First-principles data

## CeNi9Si2 [I41/amd], Si_Ni⁰ (10-fold site), 24-atom host supercell, chemical potentials taken from the elemental phases
r2SCAN+rVV10 results
remark: doubtful: it includes the strain energy of another functional's geometry
defect formation energy: -0.8 eV

## Ru4IrNiAl4 [P4mm], Ni_Ir⁰, 40-atom host supercell, chemical potentials taken from the elemental phases
TM results
remark: doubtful: it includes the strain energy of another functional's geometry
defect formation energy: 0.2 eV

## TaPt6Ga [P4/mmm], V_Pt⁰ (next to 4 Ga and 8 Pt), 32-atom host supercell, chemical potentials taken from the elemental phases
hybrid DFT (HSE06) results
remark: doubtful: it includes the strain energy of another functional's geometry
defect formation energy: 1.6 eV

## CrIr2 [P-62m], V_Ir⁰ (12-fold site), 27-site supercell, μ_Cr at the Cr-rich limit
optPBE-vdW results
remark: doubtful: it includes the strain energy of another functional's geometry
defect formation energy: 1.5 eV

## Ni2AgTe3 [P-3m1], Ag_Ni⁰ (next to 6 Te), 36-atom host supercell, chemical potentials taken from the elemental phases
DFT (r2SCAN) results
defect formation energy: 0.5 eV

## Zr3NbC2N2 [R-3m], Zr_Nb⁰, 32-atom host supercell, chemical potentials taken from the elemental phases
hybrid DFT (HSE06) results
remark: doubtful: it includes the strain energy of another functional's geometry
defect formation energy: -0.6 eV

## InGa5Sb6 [R3], Sb_i⁰, 24-atom host supercell, chemical potentials taken from the elemental phases
PET-MAD-S 1.6 (machine-learned potential) results
defect formation energy: 2.9 eV

## La9Co2Sn3 [P-3m1], V_La⁰ (14-fold site), 28-atom host supercell, chemical potentials taken from the elemental phases
hybrid DFT (HSE06) results
remark: doubtful: it includes the strain energy of another functional's geometry
defect formation energy: 2.0 eV

## Mg2Ga3AlO8 [C2/m], neutral Mg vacancy, 28-atom cell, from the pure elements
SevenNet-0+D3(BJ) (machine-learned potential) results
defect formation energy: 9.1 eV

## NbMo3Al2C2 [P3m1], V_C⁰ (next to 6 Mo), 32-atom host supercell, chemical potentials taken from the elemental phases
vdW-DF3-opt1 results
remark: doubtful: it includes the strain energy of another functional's geometry
defect formation energy: 0.4 eV

## SnPtS3Se [C2/m], Pt_Sn⁰ (next to 4 S and 2 Se), 48-atom host supercell, chemical potentials taken from the elemental phases
optB88-vdW results
remark: doubtful: it includes the strain energy of another functional's geometry
defect formation energy: 0.0 eV

## La2ScPt3Si4 [P-4m2], Sc_Pt⁰ (4-fold site), 30-atom host supercell, chemical potentials taken from the elemental phases
optB88-vdW results
remark: doubtful: it includes the strain energy of another functional's geometry
defect formation energy: 1.8 eV

## K2Sb2SeTe3 [P1], H_i⁰, 32-atom host supercell, chemical potentials taken from the elemental phases
DFT (r2SCAN) results
defect formation energy: 1.1 eV

## Cd2HgSTe2 [I-4m2], Te_Cd⁰, 30-atom host supercell, chemical potentials taken from the elemental phases
hybrid DFT (HSE06) results
remark: doubtful: it includes the strain energy of another functional's geometry
defect formation energy: 3.1 eV

## Mg5MnPt6 [Immm], V_Pt⁰ (next to 6 Mg, 2 Mn and 4 Pt), 24-atom host supercell, chemical potentials taken from the elemental phases
r2SCAN+rVV10 results
remark: doubtful: it includes the strain energy of another functional's geometry
defect formation energy: 2.2 eV

## HfAg3 [P4/nmm], H_i⁰, 32-site supercell, μ_Hf at the Hf-rich limit
MACE-MPA-0 (machine-learned potential) results
defect formation energy: -0.3 eV

## Bi2SbSe3 [P-3m1], V_Sb⁰, 36-atom host supercell, chemical potentials taken from the elemental phases
PBEsol+D3(BJ) results
remark: doubtful: it includes the strain energy of another functional's geometry
defect formation energy: 2.1 eV

## Y2CoZn [P4/mmm], V_Zn⁰, 32-atom host supercell, chemical potentials taken from the elemental phases
SOGGA results
remark: doubtful: it includes the strain energy of another functional's geometry
defect formation energy: 1.3 eV

## Ti4C3O [Cmmm], neutral Ti vacancy (next to 4 C and 2 O), 32-atom cell, from the pure elements
r2SCAN+D3(BJ)-ATM results
defect formation energy: 5.2 eV

## In4GaAlN6 [R3], Cu_i⁰, 24-atom host supercell, chemical potentials taken from the elemental phases
r2SCAN+D3(BJ) results
defect formation energy: 3.8 eV

## LaSnSe [I4/mmm], V_Sn⁰, 30-atom host supercell, chemical potentials taken from the elemental phases
rev-vdW-DF2 results
remark: doubtful: it includes the strain energy of another functional's geometry
defect formation energy: 0.9 eV

## Pd2CuAs [Fm-3m], Pd_As⁰, 32-atom host supercell, chemical potentials taken from the elemental phases
vdW-DF3-opt2 results
remark: doubtful
defect formation energy: 0.0 eV

## TiN3Cl3 [P-1], V_Ti⁰, 28-atom host supercell, chemical potentials taken from the elemental phases
r2SCAN+D3(BJ) results
defect formation energy: 10.4 eV

## LaTi2Ir2 [I4/mmm], neutral Ti interstitial, 25-atom cell, from the pure elements
DFT (r2SCAN) results
defect formation energy: 1.9 eV